DFT results

At the MS2 level, RuSe2 in P63/mmc shows an electronic DOS in a window of about ±0.2 eV centered on the Fermi energy of 0.783 states/eV per atom.
At the AM05 level, Li6CS in P-6m2, hexagonal (+1.5% (0001) biaxial strain) shows an electronic DOS in a window of about ±0.2 eV centered on the Fermi energy of 0.106 states/eV per atom, an energy difference ΔE with respect to the unstrained lattice of 1.867 meV per atom and a mean in-plane normal stress in the tension-positive convention of 1.622 GPa.